r2SCAN predicts that L21 YAu2In has a crystallographic density Dx of 11.82 g/cc, an energy above the lowest-energy combination of other phases of -10 meV per atom, a cohesive energy of 4.12 eV per atom and a N(EF) of 0.39 per eV per atom.
r2SCAN predicts that BeP in C2/m has a crystallographic density Dx of 2.23 g/cc and a cohesive energy of 3.88 eV per atom.